{"formula": "dissociative electron attachment to gas-phase CF3CH=CHF forming CF3CCHF⁻ + H", "case": "parent molecule: (E)-1,3,3,3-tetrafluoropropene", "xc": "CCSD(T)//ωB97X-D3(BJ)", "remark": "not checked against measurements", "0 K thermochemical threshold energy [eV]": 2.33}
{"formula": "e + BeO → Be+ + O- + e (ion-pair production, gas phase)", "xc": "ωB97M-V//ωB97X-D3(BJ)", "remark": "not checked against measurements", "0 K thermochemical threshold energy [eV]": 12.04}